DFT results

Crystal & Symmetry & System & Method & Remark & Result \\
\hline
Zn$_4$SSe$_2$Te & Pmm2, #25 & +1% strain applied along the [100] axis & Stillinger-Weber (force field) & - & volume 23.7 Å³ per atom \\
magnesium titanium oxide MgTi$_4$O$_8$ & R-3m, #166 & (0001) plane strained biaxially by +0.5% & PBEsol & - & computed band gap 0.00 eV \\
HfSi$_3$O$_8$ & P2, #3 & - & PBE & - & lowest optical phonon at the zone centre (negative if imaginary) 127.8 cm⁻¹; mean electronic relative permittivity 4.032; long-wavelength refractive index (mean over directions) 2.008 \\
hafnium zirconium oxide HfZr$_2$O$_6$ & C2, #5 & - & r2SCAN & doubtful: it includes the strain energy of another functional's geometry & energy of formation -3.44 eV per atom \\